When hexagonal BaSiC3 in P6_3/mmc is calculated with DFT-r2SCAN, the compression modulus is 105 GPa.

We ran DFT-r2SCAN on orthorhombic TaCo in Pnma and found that its compression modulus is 210 GPa.

When hexagonal Lu2Co3Ga in P6_3/mmc is calculated with DFT-r2SCAN, the compression modulus is 115 GPa.

When orthorhombic ZnZr6N4 in Cmcm is calculated with DFT-r2SCAN, the compression modulus is 194 GPa.

When orthorhombic Mn5Rh4Au4Sn in Pmmn is calculated with DFT-r2SCAN, the compression modulus is 156 GPa.

We ran DFT-r2SCAN on cubic Hf4Pt4InSn3 in P-43m and found that its compression modulus is 150 GPa.

When monoclinic CuAl3PN5 in P2_1 is calculated with DFT-r2SCAN, the compression modulus is 203 GPa.

When tetragonal SrMg2Ga2N4 in P4/m is calculated with DFT-r2SCAN, the compression modulus is 130 GPa.

When monoclinic LiSr7GdMg7O16 in Pm is calculated with DFT-r2SCAN, the compression modulus is 112 GPa.

When Gd5Ru2O12 in C2/m is calculated with DFT-r2SCAN, the compression modulus is 162 GPa.

When monoclinic InHf3S6 in C2/m is calculated with r2SCAN+rVV10, the compression modulus is 31 GPa.

When monoclinic SrLaAlO4 in C2/m is calculated with DFT-r2SCAN, the compression modulus is 158 GPa.

We ran DFT-r2SCAN on cubic Cu2S and found that its compression modulus is 109 GPa.

We ran DFT-r2SCAN on Fe2Pt4Si in P4/mmm and found that its compression modulus is 219 GPa.

When Cs2Cd2AsI3 in P-4m2 is calculated with r2SCAN+rVV10, the compression modulus is 22 GPa.

We ran r2SCAN+rVV10 on tetragonal KSr4GaAs2Te3 in P4_2/m and found that its compression modulus is 32 GPa.

When hexagonal RbSc7Ta2B16O2 in P-6m2 is calculated with r2SCAN+rVV10, the compression modulus is 200 GPa.

We ran DFT-r2SCAN on tetragonal Sc9Co4Ga2Ge in P4/mmm and found that its compression modulus is 83 GPa.

When Ni2TiSi2O8 in C2/m is calculated with r2SCAN+U, the compression modulus is 195 GPa.

We ran DFT-r2SCAN on monoclinic TmZrGa4 in C2/m and found that its compression modulus is 102 GPa.

When YAl2 in Fd-3m is calculated with DFT-r2SCAN, the compression modulus is 86 GPa. As measured, it has a bulk modulus of 80 GPa.

When orthorhombic NdTa2O6F in Imma is calculated with r2SCAN+rVV10, the compression modulus is 152 GPa.

When hexagonal TiCoGe in P-62m is calculated with DFT-r2SCAN, the compression modulus is 168 GPa.

When orthorhombic BaAl4O7 in Pnma is calculated with DFT-r2SCAN, the compression modulus is 39 GPa.

We ran DFT-r2SCAN on rhombohedral Ca4Lu2O7 in R-3m and found that its compression modulus is 130 GPa.

We ran r2SCAN+rVV10 on monoclinic GdBi18Sb5Se36 in Pm and found that its compression modulus is 31 GPa.

We ran r2SCAN+U+rVV10 on monoclinic TaVO5 in P2/c and found that its compression modulus is 139 GPa.

When triclinic IrS2 in P-1 is calculated with DFT-r2SCAN, the compression modulus is 46 GPa.

When tetragonal In4As3Se in I-42m is calculated with r2SCAN+rVV10, the compression modulus is 50 GPa.

When Ho3Pd2Ge3 in Cmcm is calculated with DFT-r2SCAN, the compression modulus is 103 GPa.

We ran DFT-r2SCAN on orthorhombic Cd3In3As2PSe3 in Pmm2 and found that its compression modulus is 56 GPa.

When monoclinic BiPtTe in P2_1/m is calculated with r2SCAN+D4, the compression modulus is 52 GPa.